Computed values

formula & space group & system & method & remark & result \\
\hline
monoclinic NiPtGeSi & Pm & - & PET-OMat-S (machine-learned potential) & - & min. optical phonon freq. at Γ (imag. as negative) 83.80 cm-1 \\
rock-salt YN & Fm-3m & +1.6% uniaxial strain along [110], other dimensions held & PBE & - & min. optical phonon freq. at Γ (imag. as negative) 141.3 cm-1 \\
orthorhombic ordered Ba0.5Sr0.5TiO3 & Amm2 & -2.4% isotropic strain within the (001) plane & rigid-ion Morse (force field) & doubtful & min. optical phonon freq. at Γ (imag. as negative) 118.2 cm-1 \\
cubic Ag2O & Pn-3m & - & PBE+D3 & - & min. optical phonon freq. at Γ (imag. as negative) 40.37 cm-1 \\
trigonal Al10TaW & P312 & - & PET-OMat-S (machine-learned potential) & - & min. optical phonon freq. at Γ (imag. as negative) 118.6 cm-1 \\
fluorite-type CuAl2 & Fm-3m & - & PET-OMat-S (machine-learned potential) & - & min. optical phonon freq. at Γ (imag. as negative) 255.8 cm-1 \\
trigonal CoMgO2 & P3m1 & - & rigid-ion Morse (force field) & not the ground state & min. optical phonon freq. at Γ (imag. as negative) 136.1 cm-1 \\
orthorhombic AgPtMo2 & Pmm2 & - & EAM (force field) & - & min. optical phonon freq. at Γ (imag. as negative) 52.79 cm-1 \\
tetragonal WTaC2 & P4/mmm & +1.2% isotropic strain within the (001) plane & SevenNet-l3i5 (machine-learned potential) & - & min. optical phonon freq. at Γ (imag. as negative) -95.83 cm-1 \\
cubic AgZr3 & Pm-3m & - & MACE-MPA-0 (machine-learned potential) & - & min. optical phonon freq. at Γ (imag. as negative) 99.66 cm-1 \\
trigonal ordered W0.5Mo0.5SeTe & P3m1 & - & rVV10 & - & min. optical phonon freq. at Γ (imag. as negative) 14.30 cm-1 \\
CaIn2 & Fd-3m & - & PBEsol & - & min. optical phonon freq. at Γ (imag. as negative) 30.90 cm-1 \\
rhombohedral IrCo2RuSi8 & R3m & - & PET-OMat-S (machine-learned potential) & - & min. optical phonon freq. at Γ (imag. as negative) 63.35 cm-1 \\
orthorhombic ordered IrGe0.5Si0.5 & Pmn2_1 & - & SevenNet-l3i5 (machine-learned potential) & - & min. optical phonon freq. at Γ (imag. as negative) 71.09 cm-1 \\
NaAgO2 & C2/m & - & vdW-DF-C09 & - & min. optical phonon freq. at Γ (imag. as negative) 165.1 cm-1 \\
orthorhombic TiSnPb2O6 & Pmm2 & - & r²SCAN & - & min. optical phonon freq. at Γ (imag. as negative) -36.65 cm-1 \\
tetragonal ordered In0.5Ga0.5Te & P4/mmm & - & PBE & - & min. optical phonon freq. at Γ (imag. as negative) 34.68 cm-1 \\
orthorhombic SnTi2O6 & C222 & - & rigid-ion Morse (force field) & - & min. optical phonon freq. at Γ (imag. as negative) 19.38 cm-1 \\
β-Li3N & P6_3/mmc & - & PBEsol & - & min. optical phonon freq. at Γ (imag. as negative) 234.4 cm-1 \\
tetragonal Ga3As2Bi & I-4m2 & - & PET-OMAD-S (machine-learned potential) & - & min. optical phonon freq. at Γ (imag. as negative) 46.93 cm-1 \\
tetragonal ordered Mg0.75Zn0.25O & P4/mmm & uniaxial strain ε = -1.2% along [001] & PBE & - & min. optical phonon freq. at Γ (imag. as negative) 145.0 cm-1; mean high-frequency relative permittivity 3.662 \\
L12 Sn3La & - & uniaxial strain ε = +1.5% along [001] & PBEsol & - & min. optical phonon freq. at Γ (imag. as negative) 55.98 cm-1 \\
Y3AlN4 & R-3m & - & PBE & - & min. optical phonon freq. at Γ (imag. as negative) 97.17 cm-1 \\
GaAlBN3 & P3m1 & at 5 GPa & PET-MAD-S 1.6 (machine-learned potential) & - & min. optical phonon freq. at Γ (imag. as negative) 149.1 cm-1 \\
ordered CdS0.5Se0.5 & - & nanosheet & WC & - & min. optical phonon freq. at Γ (imag. as negative) 53.95 cm-1 \\
CuPt-ordered InGaSb2 & R3m & +1.5% biaxial strain in the (0001) plane, other dimensions held & PET-OMat-S (machine-learned potential) & - & min. optical phonon freq. at Γ (imag. as negative) 31.54 cm-1 \\
SnGeO4 & Cmmm & +1.8% shear strain between [001] and [010] & MACE-MPA-0 (machine-learned potential) & - & min. optical phonon freq. at Γ (imag. as negative) 123.5 cm-1 \\
rhombohedral B2NP & R3m & -1.5% isotropic strain within the (0001) plane & GFN1-xTB (tight binding) & - & min. optical phonon freq. at Γ (imag. as negative) 280.7 cm-1 \\
trigonal AlIn2SbAs2 & P3m1 & -0.8% isotropic strain within the (0001) plane & PET-OMat-S+D3(BJ) (machine-learned potential) & - & min. optical phonon freq. at Γ (imag. as negative) 29.70 cm-1 \\
rhombohedral Ru11Nb & R32 & - & GFN1-xTB (tight binding) & - & min. optical phonon freq. at Γ (imag. as negative) 103.6 cm-1 \\
orthorhombic MoW2Si6 & C222 & - & optB88-vdW & - & min. optical phonon freq. at Γ (imag. as negative) 144.9 cm-1 \\
trigonal Mg2HgSeTe2 & P3m1 & -1.2% isotropic strain within the (0001) plane & PBE+D3(BJ) & - & min. optical phonon freq. at Γ (imag. as negative) 10.10 cm-1 \\